Calculated properties

formula	case	functional	remark	quadrupole coupling C_Q of ¹⁷O [MHz]
InGaZnO4 in the amorphous state	O atom (bonded to 1 In, 1 Ga and 1 Zn; 2.33 Å from the defect) at interstitial H (charge +1; as a hydroxyl; nearest metals Ga at 2.4 Å, Zn at 2.4 Å, Zn at 2.5 Å, Zn at 2.8 Å and Ga at 2.9 Å)	HSE06 on r²SCAN geometries	such values missed their lab check; a learned potential made the glass	5.15